{"compound": "CoCp2 adsorbed on α-cristobalite SiO2(101) with 4.9 single silanols per nm²", "system": "molecularly adsorbed at 0.61 per nm²", "method": "r2SCAN+rVV10", "net Bader charge on the adsorbate [e]": 0.05, "vacuum level shift on adsorption [eV]": -0.43, "magnitude of the adsorbate's Hirshfeld spin moment [μB]": 0.98}
{"compound": "bare Mo(110) surface", "system": "reaction [C6H5N]H* + SiH3(NiPr2) → [C6H5N]SiH3* + HNiPr2 (SiH3(NiPr2) = (diisopropylamino)silane) at a full inhibitor layer of aniline (bound by aniline → C6H6N* + ½ H2; 2.6 per nm²), 1.54 nm² periodic slab model", "method": "r2SCAN+rVV10", "remark": "an unconfirmed saddle", "Bader charge of the reacting H atom at the transition state [e]": 0.43, "Bader charge of the reacting Si atom at the transition state [e]": 2.79}
{"compound": "gallium antimonide (GaSb)", "system": "substitutional C impurity at the Sb site, charge state -1, free-carrier scattering neglected, defect concentration 1 × 10²⁰ cm⁻³", "method": "PBEsol (partly with r2SCAN force constants) + T-matrix and Boltzmann transport", "remark": "the same calculation in r2SCAN missed its lab check on dopants that give free carriers; the defect's scattering is probably a little low; the host's gap nearly or wholly closes in this functional", "reduction of the lattice thermal conductivity at 300 K [%]": 39, "added thermal resistivity at 300 K [m K/kW]": 22}
{"compound": "zinc(II) oxide (ZnO)", "space_group": "P6_3mc", "system": "Cu on an interstitial site at the deformation-type I2 stacking fault on (0001), charge state +1", "method": "HSE06 on r2SCAN geometries", "remark": "not checked against measurements", "segregation energy (on the lowest site in the fault, negative if bound, from the side of the polar fault on which the guest's energy is lower) [eV]": -0.221}
{"compound": "clean (-111)-oriented monoclinic HfO2 surface", "system": "surface O atom (bonded to H and 2 Hf; donating an H bond to F; 0.1 Å above the adsorbate-free surface's top heavy atom) beside reacted HF (split into F (on Hf) and H (on O)), surface concentration Γ = 0.76 nm⁻²", "method": "r2SCAN ΔSCF on r2SCAN+rVV10 geometries", "remark": "its lab check passed, but had no case like this; other products may be lower", "core-level O 1s binding energy (from the vacuum level of the adsorbate-free surface, calibrated to one measured line) [eV]": 536.80, "core-level O 1s binding-energy shift (relative to the substrate's own line) [eV]": 1.32, "initial-state part of the O 1s shift (relative to the substrate's own line) [eV]": 0.21, "final-state (screening) part of the O 1s shift (relative to the substrate's own line) [eV]": 1.11}
{"compound": "amorphous phase of In-Ga-Zn-O with 1:1:4 cation stoichiometry", "system": "O atom (bonded to 1 In, 1 Ga and 2 Zn at 1.84 to 2.28 Å), quenched structure 2, no defects", "method": "r2SCAN with semicore states", "remark": "such values missed their lab check; a learned potential made the glass", "quadrupole coupling C_Q of ¹⁷O [MHz]": 2.93}
{"compound": "amorphous InGaZnO4 of low density (5.53 g/cm³)", "system": "O atom (bonded to 1 Ga and 2 Zn at 1.81 to 1.94 Å), defect-free, quenched sample 4", "method": "LAK on r2SCAN geometries", "remark": "such values missed their lab check; a learned potential made the glass; the sign means little, as η is near 1", "quadrupole coupling C_Q of ¹⁷O [MHz]": -3.57}
{"compound": "cubic rock salt GaN:O (O on 12.5% of anion sites) with compensating cation vacancies on 4.17% of cation sites", "system": "no external stress, supercell composition Ga46N42O6", "method": "LDA", "remark": "the same calculation in r2SCAN+rVV10 missed its lab check", "energy relative to the wurtzite phase [meV per formula unit]": 744.1}
{"compound": "polar Pca2₁ phase of HfO2 with 3.12 cat.% Sr and compensating vacancies on 1.56% of O sites", "system": "(001) epitaxial film, -3% biaxial strain, alloy modeled by one Hf31SrO63 SQS", "method": "HSE06 on r2SCAN+rVV10 geometries", "remark": "not checked against measurements", "computed band gap (counting any defect levels) [eV]": 5.41}
{"compound": "amorphous phase of In-Ga-Zn-O with 1:3:2 cation stoichiometry", "system": "Ga atom (bonded to 4 O; to 5 O without the defect; 3.79 Å from the defect) at an O vacancy holding one H (charge +1; as H on metal; the missing O was bonded to 2 Ga and 1 Zn; nearest metals Ga at 2.0 Å, Ga at 2.0 Å, Zn at 2.9 Å, Ga at 3.2 Å and Ga at 3.3 Å)", "method": "r2SCAN", "remark": "not checked against measurements; a learned potential made the glass; without the cell's charged background, about 0.2 eV higher per unit of positive charge; with the core hole its sign may differ", "initial-state Ga 1s binding-energy shift (relative to its element's mean in the defect-free film) [eV]": -0.07, "initial-state Ga 1s binding-energy shift (relative to the same atom without the defect) [eV]": 0.12}
{"compound": "first intermediate in the aqueous cleavage of the B-O bond of BF2-OSi(OH)3 (a cluster model of borosilicate glass) by HF with H3O⁺", "system": "3 further explicit waters, etchant at 1 mol/L, its parts already together, associative path; at this point: adduct", "method": "B3LYP-D4/C-PCM", "B-O distance (bond to the leaving group) [Å]": 1.429}
{"compound": "bare Pt(111) surface", "system": "reaction [C5H6O2]H* + HfCl4 → [C5H6O2]HfCl3* + HCl at a full inhibitor layer of acetylacetone (enol) (bound by Hacac → C5H7O2* + ½ H2; 2.4 per nm²), supercell area 1.67 nm², p_gas = 10 Pa", "method": "transition-state theory on r2SCAN+rVV10", "remark": "not checked against measurements; with estimated vibrations", "Arrhenius activation energy of the reaction from the adsorbed state (250 °C) [eV]": 0.78, "log10 of the prefactor of the reaction from the adsorbed state in s⁻¹ (250 °C)": 13.1, "log10 of the rate constant of the reaction from the adsorbed state in s⁻¹ (250 °C)": 5.6, "log10 of the reaction probability per collision (250 °C)": -0.7}
{"compound": "NH2 adlayer on the Si-terminated TiSi(210) surface (b < c < a)", "system": "periodic surface cell of 0.97 square nanometres", "method": "RPBE//rev-vdW-DF2", "remark": "not checked against measurements; the surface itself rearranges; at best metastable in rev-vdW-DF2", "mean formation energy per adsorbate (14.4 per nm², against NH3(g) and H2(g)) [eV]": 0.45}
{"compound": "the reaction Ru(dmbd)(CO)3* → Ru(CH3C(CH2)C(CH2)CH2)(CO)3* + H* on Ru(10-15)", "system": "dmbd: 2,3-dimethylbutadiene", "method": "optB88-vdW//rev-vdW-DF2", "remark": "this method puts whole depositions too far uphill", "reaction energy (each species adsorbed separately) [eV]": -0.88}
{"compound": "non-polar orthorhombic (Pbcn) HfO2 with In on 12.5% of the cation sites and Nb on 12.5% of the cation sites", "system": "stress-free, one quasi-random Hf24In4Nb4O64 cell", "method": "LDA", "remark": "not checked against measurements", "energy relative to the polar Pca21 phase [meV per formula unit]": 82.3}
{"compound": "Σ49 (9-14)[11-2] symmetric tilt grain boundary in bcc W", "method": "r2SCAN", "remark": "not checked against measurements", "work of separation to the crystal's plain, relaxed faces [J/m²]": 5.03, "work of cleaving the perfect crystal on the boundary's planes [J/m²]": 8.05}